DFT results

intermediate species in the vapor-phase ligand exchange of Rh(CH2CHCH2)3 with BCl3 producing Rh(CH2CHCH2)2Cl and BCl2CH2CHCH2, singlet, with both the old and the new bonds by ωB97X-D3(BJ) -> B–C distance (bond formed in the reaction) 1.60 Å, MBO of the B–C bond that forms in the reaction 1.06
gaseous BMe(NMe2), name: (dimethylamido)(methyl)boron by ωB97X-D3(BJ) -> centre-to-ligand B–C distance 1.573 Å, B–N distance 1.385 Å, C–B–N angle 128 deg
gaseous BMe2(SiCl3) by PBE0-D3(BJ) -> B-C bond length (central atom to ligand) 1.553 Å, B-Si bond length (central atom to ligand) 2.021 Å, intrinsic atomic orbital charge on the central B 0.11 e, QTAIM atomic charge q(B) at the central atom 0.92 e
gaseous B(CH2SiMe3)Cl2 by PBE0-D3(BJ) -> B-C bond length (central atom to ligand) 1.528 Å, B-Cl bond length (central atom to ligand) 1.759 Å, intrinsic atomic orbital charge on the central B 0.22 e, QTAIM atomic charge q(B) at the central atom 2.04 e
transition state for the gas-phase ligand-exchange reaction Rh(CH2CHCH2)3 + BH3 → RhH(CH2CHCH2)2 + BH2CH2CHCH2, singlet path, step 1 of 2 by ωB97X-D3(BJ) -> B–C distance (bond formed in the reaction) 2.01 Å, MBO of the B–C bond that forms in the reaction 0.49
gaseous BMe(OiPr), name: isopropoxo(methyl)boron by ωB97X-D3(BJ) -> centre-to-ligand B–C distance 1.570 Å, B–O distance 1.335 Å, C–B–O angle 124 deg
bimolecular gas-phase exchange B(CH3)3 + Si2H6 → BH(CH3)2 + CH3SiH2SiH3 by ωB97X-D3(BJ) -> B–C bond distance (reacting bond, first reactant) 1.58 Å, BO_Mayer(B–C) of the reacting bond in reactant 1 1.19, Hirshfeld charge of B in the first reactant 0.20 e, length of the silicon–hydrogen bond that reacts in the second reactant 1.49 Å, Mayer bond order in reactant 2 of the Si–H bond involved in the reaction 0.95, Hirshfeld charge of the reacting Si atom in the second reactant 0.2 e
gaseous BEt3 by PBE0-D3(BJ) -> B-C bond length (central atom to ligand) 1.572 Å, intrinsic atomic orbital charge on the central B 0.37 e, QTAIM atomic charge q(B) at the central atom 1.99 e
gaseous [BMe2(NEt2)]2 by PBE0-D3(BJ) -> B-C bond length (central atom to ligand) 1.612 Å, shortest centre–ligand B–N bond length 1.636 Å, upper end of the range of central B to ligand N distances 1.641 Å, intrinsic atomic orbital charge on the central B 0.25 e, QTAIM atomic charge q(B) at the central atom 2.01 e, d(M···M), M = central atom 2.247 Å
complex of InH(CH3)2 with BH2CH3 formed when In(CH3)3 and BH3 exchange ligands in the gas phase, singlet by ωB97X-D3(BJ) -> B–C distance (bond formed in the reaction) 1.60 Å, MBO of the B–C bond that forms in the reaction 1.15
gaseous BMe2(StBu)⁺, doublet, cation of: (tert-butanethiolato)dimethylborane by ωB97X-D3(BJ) -> centre-to-ligand B–C distance 1.553 Å, B–S distance 1.894 Å, C-B-C bond angle 128 deg, narrowest C–B–S angle 115 deg, widest angle at boron between B–C and B–S bonds 117 deg
gaseous BMe2(StBu)⁻, doublet, anion of: (tert-butanethiolato)dimethylborane by ωB97X-D3(BJ) (remark: the ion is at best metastable) -> centre-to-ligand B–C distance 1.613 Å, B–S distance 1.861 Å, C-B-C bond angle 117 deg, narrowest C–B–S angle 119 deg, widest angle at boron between B–C and B–S bonds 120 deg
transition state of the gas-phase ligand exchange Pt(CH3)3Cp + BH3 → PtH(CH3)2Cp + BH2CH3, singlet path by ωB97X-D3(BJ) -> length of the developing boron–carbon bond 2.20 Å, Mayer bond order of the forming B-C bond 0.28
gaseous BMe3(NH3) by PBE0-D3(BJ) -> B-C bond length (central atom to ligand) 1.615 Å, B-N bond length (central atom to ligand) 1.670 Å, intrinsic atomic orbital charge on the central B 0.21 e, QTAIM atomic charge q(B) at the central atom 1.97 e
gaseous BMe2Br⁻, doublet, anion of: bromodimethylborane by ωB97X-D3(BJ) (remark: the ion is at best metastable) -> centre-to-ligand B–C distance 1.600 Å, B–Br distance 2.099 Å, Br–B–C angle 110 deg, C-B-C bond angle 119 deg
gaseous BMeF2 by PBE0-D3(BJ) -> B-C bond length (central atom to ligand) 1.554 Å, B-F bond length (central atom to ligand) 1.323 Å, intrinsic atomic orbital charge on the central B 0.85 e, QTAIM atomic charge q(B) at the central atom 2.31 e
gaseous BMeBr2⁻, doublet, anion of: dibromo(methyl)borane by ωB97X-D3(BJ) -> B–C distance 1.592 Å, centre-to-ligand B–Br distance 2.042 Å, Br-B-Br bond angle 111 deg, Br–B–C angle 113 deg
complex of AlH(CH3)Cl with BH2CH3 formed when Al(CH3)2Cl and BH3 exchange ligands in the gas phase, singlet by ωB97X-D3(BJ) -> B–C distance (bond formed in the reaction) 1.59 Å, MBO of the B–C bond that forms in the reaction 1.20
gaseous BMe2(NHMe) by PBE0-D3(BJ) -> B-C bond length (central atom to ligand) 1.582 Å, B-N bond length (central atom to ligand) 1.399 Å, intrinsic atomic orbital charge on the central B 0.34 e, QTAIM atomic charge q(B) at the central atom 2.06 e
gaseous [BMe2(NEtMe)]2 by PBE0-D3(BJ) -> B-C bond length (central atom to ligand) 1.611 Å, shortest centre–ligand B–N bond length 1.631 Å, upper end of the range of central B to ligand N distances 1.638 Å, intrinsic atomic orbital charge on the central B 0.25 e, QTAIM atomic charge q(B) at the central atom 2.02 e, d(M···M), M = central atom 2.250 Å
gaseous BMeCl, name: chloro(methyl)boron by ωB97X-D3(BJ) -> B–C distance 1.554 Å, B–Cl distance 1.732 Å, C–B–Cl angle 125 deg
gaseous BMe(OH2)⁺, doublet, cation of: aqua(methyl)boron by ωB97X-D3(BJ) -> B–C distance 1.524 Å, B–O distance 1.463 Å, C–B–O angle 121 deg
bimolecular gas-phase exchange B(CH3)3 + BH3 → BH(CH3)2 + BH2CH3 by ωB97X-D3(BJ) -> B–C bond distance (reacting bond, first reactant) 1.58 Å, BO_Mayer(B–C) of the reacting bond in reactant 1 1.19, Hirshfeld charge of B in the first reactant 0.20 e, length of the boron–hydrogen bond that reacts in the second reactant 1.20 Å, Mayer bond order in reactant 2 of the B–H bond involved in the reaction 0.98, Hirshfeld charge of the boron atom in the second reactant 0.18 e
gaseous B(iPr)Cl2⁻, doublet, anion of: dichloro(isopropyl)borane by ωB97X-D3(BJ) -> centre-to-ligand B–C distance 1.610 Å, centre-to-ligand B–Cl distance 1.874 Å, narrowest C–B–Cl angle 113 deg, widest angle at boron between B–C and B–Cl bonds 114 deg, Cl-B-Cl bond angle 111 deg